Simulation summary

TlYO2Br2 [P21/m] | r2SCAN+rVV10 | enthalpy of formation -1.94 eV atom⁻¹
DyLuS3 [Pnma] | DFT (r2SCAN) | cell volume per atom 20.8 Å3/atom